r²SCAN run on CoPt3Si4 [Pm] finished: density of states within about 0.2 eV of the Fermi level = 0.255 states/eV per atom
PBEsol run on Fe2O6SrZr [P4/mmm], at 8 gigapascals finished: density of states within about 0.2 eV of the Fermi level = 0.540 states/eV per atom, spin polarisation near the Fermi level = -55.72 %, largest spin moment on one atom = 1.477 μB
PBE run on In3O6Ti [R3] finished: density of states within about 0.2 eV of the Fermi level = 0.319 states/eV per atom, spin polarisation near the Fermi level = 39.99 %, largest spin moment on one atom = 0.305 μB
r²SCAN run on Cu3Pd3Sn2 [R-3m], at 4 gigapascals finished: density of states within about 0.2 eV of the Fermi level = 0.279 states/eV per atom